r2SCAN+rVV10 gives the reaction HfCp(NMe2)3 → Hf(C5H5)(NMe2)2* + NMe2* (HfCp(NMe2)3 = (cyclopentadienyl)tris(dimethylamido)hafnium) at a full inhibitor layer of trimethoxy(propyl)silane (bound by Si(nPr)(OMe)3 → SiC6H15O3* + ½ H2; 1.9 per nm²) on bare Ru(0001) (1.57 nm² cell) (remark: the inhibitors move aside, over an unknown barrier) a reacting Hf–N bond distance at the saddle point of 3.09 angstrom and a reacting N–Ru bond distance at the saddle point of 2.22 angstrom.
r2SCAN+rVV10 predicts that the reaction GaH(g) + NH2* → NH(GaH2)* (insertion in a surface bond) at a surface Al atom on otherwise H-covered AlN(0001) (H on three top atoms in four, a neighbouring Al bears H, 1.00 nm² cell) (remark: not checked against measurements; the surface rearranged as it relaxed) has an adsorption energy before reaction (negative if bound) of -2.82 eV and an E(product) − E(separated reactants) of -2.29 eV.
hybrid DFT (HSE06) gives one added water molecule (whole or as two hydroxyls) in amorphous In-Ga oxide (In:Ga = 3:1) (at a site beside a void where it rests at charge 0 as two hydroxyls, with O bonded to Ga at 1.94 Å, In at 2.18 Å, and O bonded to In at 2.21 Å, In at 2.23 Å) (remark: a learned potential made the glass; not checked against measurements, and a related check on crystals missed; one site in one model) an energy of the dissociated state (two OH groups) relative to the molecular state of -1.00 eV.
HSE06 on r2SCAN geometries gives a Ga atom (bonded to 4 O; 3.51 Å from the defect) at interstitial H (charge -1; as H on metal; nearest metals Ga at 1.6 Å, Zn at 1.8 Å, Ga at 2.9 Å, Ga at 3.2 Å and Zn at 3.2 Å) in amorphous gallium zinc oxide with an atomic Ga:Zn ratio of 2:1 (remark: such values missed their lab check; a learned potential made the glass; usually not the lowest form at this charge; includes a lasting rearrangement of the glass) a ⁷¹Ga C_Q of 12.2 MHz.
r2SCAN + T-matrix and Boltzmann transport gives a nickel interstitial defect in gallium nitride (charge +2, 2 unpaired electrons, no free-carrier scattering, averaged over directions) (remark: this method missed its lab check on dopants that give free carriers; the defect's scattering is probably a little low; leaves out scattering by the defect's spin or reorientation) a κ_L at 300 K with 1 × 10¹⁷ defects/cm³ of 240 W/m·K, a κ_lat(300 K) at a defect concentration of 1×10¹⁸ cm⁻³ of 236 W/m·K, a κ_ph (T = 300 K, n_def = 1 × 10¹⁹ cm⁻³) of 205 W/m·K, a phononic thermal conductivity at 300 K with 1 × 10²⁰ defects per cubic centimeter of 119 W/m·K and a lattice thermal conductivity at 300 K for a defect concentration of 1 × 10²¹ cm⁻³ of 48.5 W/m·K.
transition-state theory on ωB97M-V//r2SCAN+rVV10 predicts that the reaction O-H* + Mo(NtBu)2(NMe2)2 → O-Mo(NtBu)2(NMe2)* + HNMe2 (Mo(NtBu)2(NMe2)2 = bis(tert-butylimido)bis(dimethylamido)molybdenum) on methyl-functionalized amorphous SiO2 (model of SiOCH) with 2.8 Si-CH3/nm² and 1.4 OH/nm² (1.45 nm² cell, gas at 10 Pa) (remark: r2SCAN+rVV10 missed its lab check on sticking probabilities; one patch of a glass that a learned potential made; the slab may have a lower form) has a lg(r_net / s⁻¹) per site, competing pathways excluded, T = 150 °C of 4.1, a lg(r_net / s⁻¹) per site, competing pathways excluded, T = 250 °C of 3.8, a lg(r_net / s⁻¹) per site, competing pathways excluded, T = 350 °C of 2.8 and a lg(r_net / s⁻¹) per site, competing pathways excluded, T = 450 °C of 2.0.
RPBE gives niobium solute on a cobalt site at an edge ⟨a⟩ dislocation on the basal plane of cobalt (P63/mmc, hexagonal) (Burgers vector 1/3⟨11-20⟩, line along ⟨1-100⟩, glide plane (0001), one defect per 8.7 Å of line) (remark: the same calculation in r2SCAN missed its lab check in other metals) a binding energy to the dislocation (positive = attractive) of 0.41 eV.
RPBE predicts that vanadium at the tantalum position in theta-tantalum nitride (P-6m2, hexagonal) (remark: not checked against measurements) has a lowest eigenvalue of the elastic dipole tensor (positive for lattice expansion) of -9.9 eV, a second-largest principal component of the elastic dipole tensor (positive if the defect expands the lattice) of -6.7 eV and a largest principal value of the elastic dipole tensor (positive for lattice expansion) of -6.7 eV.
hybrid DFT (HSE06) predicts that an O vacancy in the interfacial region of orthorhombic Hf0.5Zr0.5O2(100) on amorphous SiO2 (0.3 Å into the orthorhombic Hf0.5Zr0.5O2 from interface 2, total charge +1, reaction: H in the O vacancy → the vacancy + H on a nearby anion) (remark: one path at one site in one model; not checked against measurements) has an E_TS − E_IS of 2.15 eV, a reverse activation energy of 1.16 eV and an E_FS − E_IS of 0.99 eV.
ωB97M-V//ωB97X-D3(BJ) gives the gas-phase dissociative electron attachment e⁻ + MoOCl(OtBu) → MoCl(OtBu)⁻ + O (remark: not checked against measurements) a thermodynamic energy threshold E_thr at 0 K of 5.20 eV.
hybrid DFT (HSE06) gives zinc at the silicon position in 4H-silicon carbide (4H polytype, charge 0, spin 1, on the hexagonal site of Si, about Cs symmetry, nucleus: Si with 4 C at 1.87 to 1.90 Å, 3.71 Å from the atom with the most spin, mean of 2 alike) an atomic spin population (Voronoi partitioning) of 0.009 electrons, a s contribution to the site's PAW-sphere spin magnetisation of -0.003 electrons and a d-projected spin magnetization within the atom's PAW sphere of 0.010 electrons.
LAK on r2SCAN geometries predicts that an O atom (neighbours Zn at 1.85 Å (which has 4 O), Zn at 1.98 Å (4 O), Zn at 2.00 Å (4 O), In at 2.26 Å (6 O); 2.45 Å from the defect) at interstitial H (charge 0; as H on metal; nearest metals Zn at 1.8 Å, Zn at 2.4 Å, Ga at 2.4 Å, In at 2.5 Å and In at 2.9 Å) in a-InGaZnO4 (remark: a learned potential made the glass; this form is never the stable one in HSE06) has an isotropic ¹⁷O hyperfine constant a_iso of -29.9 MHz, a principal ¹⁷O hyperfine coupling constant of smallest magnitude of -13.9 MHz, a principal value of A(¹⁷O) with the second-largest magnitude of -14.1 MHz and a largest-magnitude ¹⁷O A-tensor principal component of -61.8 MHz.
optB88-vdW//rev-vdW-DF2 gives the elementary step CH2CH* → C2H2* + H* at the Al/Sc-terminated (111) surface of Al3Sc (remark: the same calculation in rev-vdW-DF2 missed its lab check) a forward activation barrier from the adsorbed reactant of 0.46 eV.
r2SCAN+rVV10 predicts that a vacuum-separated ZrO2 (100) slab containing 6 cation layers and constructed from the monoclinic structure (space group P21/c) (with 1 × (O replaced by 2 F) on each face per 28 Å² cell) (remark: not checked against measurements) has an effective coordination number in cation layer 1 from the surface, averaged over both faces of 5.6, an effective coordination number in cation layer 2 from the surface, averaged over both faces of 6.7 and an effective coordination number in cation layer 3 from the surface, averaged over both faces of 6.7.
LAK on r2SCAN geometries gives a Zn atom (neighbours O at 1.85, 1.90 and 2.00 Å; H at 1.81 Å; nearest metal Zn at 2.83 Å; 1.81 Å from the defect) at interstitial H (charge 0; as H on metal; nearest metals Zn at 1.8 Å, Zn at 1.8 Å, Zn at 2.1 Å, Zn at 2.4 Å and Ga at 3.0 Å) in amorphous In-Ga-Zn oxide (In:Ga:Zn = 1:3:6) (remark: a learned potential made the glass; the structure isn't a minimum in HSE06; the isotropic part lacks core polarization; this form is never the stable one in HSE06) a contact hyperfine coupling to the Zn-67 nucleus of -24.6 MHz, a ⁶⁷Zn HFC tensor principal value of least magnitude of -13.5 MHz, a principal value of A(⁶⁷Zn) with the second-largest magnitude of -24.0 MHz and a ⁶⁷Zn HFC tensor principal value of greatest magnitude of -36.2 MHz.
PBEsol on r2SCAN+rVV10 geometries predicts that rock-salt MgO with 4 Be for Mg in 16 formula units (one quasi-random cell, (001) film at +1% biaxial strain, space group P1, pseudocubic axes a ≤ b) (remark: not checked against measurements) has a mean Born effective charge Z*_aa of O of -1.95 e, an average O Born charge Z* parallel to b of -1.95 e and a ⟨Z*_cc⟩ of O of -1.94 e.
rev-vdW-DF2 gives the reaction B2* → 2 B* on Si-terminated NiSi2(111) (remark: not checked against measurements) a reaction energy E_rxn, non-interacting separate adsorbates of 1.11 eV.
RPBE//rev-vdW-DF2 predicts that the reaction CH2CHCHCH2* + O* → CH2CHCHCH* + OH* on Rh(111) has an E_act vs. separately adsorbed reactants of 1.60 eV.
HSE06-D3(BJ)//r2SCAN+rVV10 gives the reaction Al* + 3 F* → Al vacancy + AlF3(g) at a top Al atom (originally bonded to 6 F) on (01-12) surface of α-AlF3 at its hexacoordinate site (1.92 nm² cell) (remark: not checked against measurements) an E_des(etch product) of 5.30 eV.
scalar-relativistic r2SCAN gives a neutral Mg atom interacting with a neutral Mo atom in vacuum (lowest electronic state found, relative to the separate atoms) (remark: not checked against measurements) an interaction energy at a separation of 1.1 Å of 65.70 eV, an interaction energy at a separation of 1.2 Å of 43.67 eV, an interaction energy at a separation of 1.3 Å of 29.19 eV, an interaction energy at a separation of 1.4 Å of 19.94 eV, an interaction energy at a separation of 1.5 Å of 14.07 eV and an interaction energy at a separation of 1.6 Å of 10.09 eV.
CCSD(T)//ωB97X-D3(BJ) predicts that the gas-phase ion-pair dissociation e⁻ + GeH(OH)2 → Ge(OH)2⁺ + H⁻ + e⁻ (remark: not checked against measurements) has a thermodynamic energy threshold E_thr at 0 K of 10.12 eV.
LAK on r2SCAN geometries gives an O atom (bonded to 2 In and 1 Ga at 1.95 to 2.10 Å) in amorphous In-Ga-Zn oxide (In:Ga:Zn = 3:1:2) (defect-free, quenched sample 1) (remark: such values missed their lab check; a learned potential made the glass) a ¹⁷O quadrupole coupling constant (C_Q) of 4.42 MHz.
B2GP-PLYP-D3(BJ)//ωB97X-D3(BJ) gives the reaction Hf(SH)4(g) + e⁻ → Hf(SH)3(g) + SH⁻(g) (remark: not checked against measurements) a thermodynamic energy threshold E_thr at 0 K of 2.04 eV.
PBEsol on HSE06 geometries gives antimony at the nitrogen position in β-silicon nitride (charge -3, spin 1/2, on the N site with 3 Si at a mean 1.74 Å, about C1 symmetry, nucleus: Si with 4 N at 1.71 to 1.82 Å, 2.69 Å from the atom with the most spin) (remark: this charge is never the stable one; the isotropic part lacks core polarization) an A_iso(²⁹Si) of -17.5 MHz and an anisotropic ²⁹Si hyperfine constant b (A∥ = a + 2b) of -4.14 MHz.